DFT results

Zr$_8$Ga$_4$CN$_3$ [P$\bar{3}$m1], neutral nitrogen vacancy (V$_{N}$), μ_N at the N-rich limit | r²SCAN | formation energy: 4.8 eV